{"compound": "La2MgAg3Sn4", "space_group": "P-4m2, no. 115", "method": "r2SCAN", "N(EF) [per eV per atom]": 0.32}
{"compound": "SrCu2In", "space_group": "R-3m, no. 166", "method": "r2SCAN", "N(EF) [per eV per atom]": 0.49}